Computed values

beta-Si3N4 (P63/m), Ge on N's site, on the N site with 3 Si neighbours at a mean 1.73 Å, net spin 0 μB at charge +1 and 1 μB at charge 0 by HSE06 (remark: one charge is never the lowest (negative U); such values missed their lab check) -> PL band width W(0 K) for electron capture by the +1 state 0.55 eV, PL FWHM (0 K, hole capture, initial charge 0) 0.44 eV
Si (silicon), tin-vacancy complex (Sn(Si)–Vac(Si)), total magnetic moment 1 μB for q = -1 and 0 μB for q = -2 by HISS (remark: it has rearranged away from the named sites; such values missed their lab check) -> PL band width W(0 K) for electron capture by the -1 state 0.09 eV, PL FWHM (0 K, hole capture, initial charge -2) 0.09 eV
4H-SiC (P63mc), interstitial N, net spin 1 μB at charge +2 and 0 μB at charge +1 by HISS (remark: such values missed their lab check) -> PL band width W(0 K) for electron capture by the +2 state 0.54 eV
monoclinic HfO2 (P21/c), Os on Hf's site, net spin 2 μB at charge 0 and 1 μB at charge -1 by HISS (remark: the host also self-traps holes; such values missed their lab check) -> PL FWHM (0 K, hole capture, initial charge -1) 0.53 eV
GaN (gallium nitride), mercury on the gallium site (Hg(Ga)), total magnetic moment 2 μB for q = +1 and 1 μB for q = 0 by HSE06 (remark: such values missed their lab check) -> PL band width W(0 K) for electron capture by the +1 state 0.33 eV
Ge (germanium), pair made of a single vacancy and hydrogen at an interstitial site (Vac(Ge)–H(i)), total magnetic moment 1 μB for q = 0 and 0 μB for q = -1 by DD-r²SCAN (remark: the spin is unsure; a lower electronic state was found; such values missed their lab check) -> PL band width W(0 K) for electron capture by the 0 state 0.08 eV, PL FWHM (0 K, hole capture, initial charge -1) 0.04 eV
A-type lanthanum oxide, oxygen vacancy defect (Vac(O)), 6-fold La-coordinated O site, mean distance 2.73 Å, total magnetic moment 0 μB for q = +2 and 1 μB for q = +1, metastable configuration for q = +2 by DD-r²SCAN (remark: the host also self-traps holes; such values missed their lab check) -> PL FWHM (0 K, hole capture, initial charge +1) 0.40 eV
monoclinic zirconia, tellurium on the oxygen site (Te(O)), O site in a shell of 3 Zr, mean radius 2.09 Å, charge states +1 and 0 with net moments of 1 μB and 0 μB respectively by DD-r²SCAN (remark: it has rearranged away from the named sites; one charge is never the lowest (negative U); such values missed their lab check) -> PL band width W(0 K) for electron capture by the +1 state 0.51 eV
α-quartz silica, iridium on the silicon site (Ir(Si)), total magnetization (μB): 3 for q = 0, 2 for q = -1, metastable minimum for q = -1 by r2SCAN (remark: such values missed their lab check) -> PL band width W(0 K) for electron capture by the 0 state 0.52 eV, PL FWHM (0 K, hole capture, initial charge -1) 0.54 eV